First-principles data

Calculations on PtAgHg3Cu3 (Pmmm) with DFT-r2SCAN (remark: doubtful: the cell and its end members may not have kept one structure) yield an energy of mixing from PtHg4Cu3 and PtAg4Cu3 in the Pmmm structure of -9.204 meV/atom.